Calculated properties

According to HSE06, CdHgZnTe3 (space group Pmm2) has a computed smallest direct gap of 1.073 eV.

According to HSE06, Na2ThAs2 (space group P-3m1) (on the lattice of Na2ThP2) has a computed smallest direct gap of 2.095 eV.

In the lab, unstrained In2S3 (β, tetragonal, spinel type, I41/amd) shows a smallest direct gap of 2.03 eV. According to HSE06, In2S3 (space group R-3c) (+1% biaxial strain in the (10-10) plane) has a computed smallest direct gap of 1.556 eV, an elastic strain energy of 1.615 meV atom⁻¹ and a mean biaxial stress (tension positive) of 1.168 GPa.

At the GW (G₀W₀@HSE06) level, KHg2InSe4 (space group I222) shows a computed smallest direct gap of 2.969 eV.

According to HSE06, AcKSe2 (space group R-3m) (-3% biaxial strain in the (0001) plane, other dimensions held) has a computed smallest direct gap of 3.376 eV.

At the DD-RSH-CAM level, MgZnGeS4 (space group I-4) (on the lattice of CdZnGeS4) shows a computed smallest direct gap of 4.121 eV.

At the HSE06 level, In3Al4P7 (space group R3m) shows a computed smallest direct gap of 2.608 eV.

According to GW (G₀W₀@PBEsol), In3GaAl2As6 (space group P-4m2) has a computed smallest direct gap of 1.028 eV.

At the r2SCAN level, AlGaSb2O8 (space group P2) (+0.5% biaxial strain in the (001) plane) shows a computed smallest direct gap of 2.629 eV.

At the PBEsol level, MgCdZn2Se2S2 (space group C2) (-1.5% biaxial strain in the (001) plane) shows a computed smallest direct gap of 1.637 eV.

Measurements on unstrained ZnO (zinc blende, F-43m) find a band gap of 3.27 eV. According to PBEsol, ZnO (space group F-43m) (+3% uniaxial strain along [001]) has a computed smallest direct gap of 0.574 eV.

According to DD-RSH-CAM, Ga4Se3S5 (space group P1) (+1.2% biaxial strain in the (001) plane) has a computed smallest direct gap of 2.233 eV.

At the HSE06 level, LiTaIrAl (space group F-43m) shows a computed smallest direct gap of 2.083 eV.

At the revM11 level, Cd2Pb2STe3 (space group P3m1) (on the lattice of Cd2Hg2STe3) shows a computed smallest direct gap of 5.598 eV.

According to HISS, Cs4RbCuO2Te (space group P4/mmm) (+1.12% shear strain between [110] and [001]) has a computed smallest direct gap of 2.471 eV, an elastic strain energy of 0.080 meV atom⁻¹ and a shearing stress (τ) of 0.063 GPa.

Experiment gives unstrained MgSe (zinc blende, F-43m) a band gap of 4.05 eV (300 K). At the MN12-SX level, wurtzite MgSe (-1.5% biaxial strain in the (10-10) plane) shows a computed smallest direct gap of 3.721 eV.

At the DD-RSH-CAM level, K2NaH2F (space group Cm) shows a computed smallest direct gap of 6.834 eV.

According to HLE17, AuHg2BSe2S2 (space group Pmn21) has a computed smallest direct gap of 0.989 eV.

According to mBJ, AgAlO2 (space group P63/mmc) (+1.12% shear strain between [11-20] and [0001]) has a computed smallest direct gap of 3.666 eV.

At the HSE06 level, SnHfSi2O8 (space group Cmm2) shows a computed smallest direct gap of 4.541 eV.

At the HISS level, CdGeIn4O8 (space group R3m) shows a computed smallest direct gap of 2.534 eV.

At the HISS level, Na2AuBi (space group Cmcm) shows a computed smallest direct gap of 0.797 eV.

At the PBEsol level, GaAlN2 (space group R3m) (+1% uniaxial strain along [11-20]) shows a computed smallest direct gap of 2.606 eV.

According to HSE06, Mg2ZrS3O (space group Cm) has a computed smallest direct gap of 3.342 eV.

According to B3PW91, MnPtO3 (space group R-3) has a computed smallest direct gap of 3.301 eV and a largest local magnetic moment (spin contribution) of 4.520 Bohr magnetons.

At the HSE06 level, MgHgZnS3 (space group Cm) shows a computed smallest direct gap of 2.385 eV.

At the MN12-SX level, GaAl3P3Sb (space group Cm) shows a computed smallest direct gap of 1.018 eV.

According to HSE06, ZnC4H4S4 (space group C2) has a computed smallest direct gap of 3.291 eV.

Experimentally, MgF2 (P42/mnm) has an optical gap of 11.8 eV (single crystal). At the evGW0@r2SCAN level, rutile MgF2 (started as rutile) shows a computed smallest direct gap of 12.38 eV.

At the SCAN level, In3AlP3Sb (space group Pmm2) shows a computed smallest direct gap of 0.781 eV.

At the RS-DDH level, Mg3CdO4 (space group Imm2) (on the lattice of Mg3ZnO4) shows a computed smallest direct gap of 4.967 eV.

At the HISS+SOC level, LaYCN2O2 (space group P3m1) (at 20 GPa) shows a computed smallest direct gap of 5.876 eV.